First-principles data

We ran HISS on H_i in the interfacial region of SiO2 on Ge(001) (1.0 Å inside a-SiO2 from interface 2, coordinated by 1 O (q = +1) or 1 Ge (q = -1)) (remark: one site in one model; one charge is only metastable; the H stays a proton, with its electrons on the stack's own atoms; the same calculation in HSE06 missed its lab check) and found that its thermodynamic charge-state transition energy (+1/0) from the top of the germanium valence band is 1.02 eV. When a (V_O + 2H) defect near the interface of Al2O3 with the Ge(001) substrate (a-Al2O3, 0.4 Å from interface 1 = upper Ge(001) surface in contact with Al2O3) is calculated with HSE06 (remark: one site in one model; one charge is only metastable; the passivant doesn't stay bonded at the defect; includes a wider rearrangement of the stack; this method missed its lab check), the thermodynamic charge-state transition energy (+1/0) from the top of the germanium valence band is -0.10 eV. When near-interfacial oxygen vacancy in the HfO2/Ge(001) system (1.1 Å into the amorphous HfO2 from interface 2, the lower (001) face of Ge against HfO2, at a site bonded to 1 Ge + 1 Hf) is calculated with TASK (remark: one site in one model; one charge is only metastable; the same calculation in HSE06 missed its lab check), the thermodynamic charge-state transition energy (-1/-2) from the top of the germanium valence band is 1.50 eV. When a complex of hydrogen with germanium-site phosphorus close to where GeO2 meets (001)-oriented Ge (distance from interface 1 into the Ge: 3.6 Å) is calculated with HSE06 (remark: one site in one model; one charge is only metastable; this method missed its lab check), the thermodynamic charge-state transition energy (+2/+1) from the top of the germanium valence band is -0.38 eV and the thermodynamic charge-state transition energy (+1/0) from the top of the germanium valence band is -0.24 eV.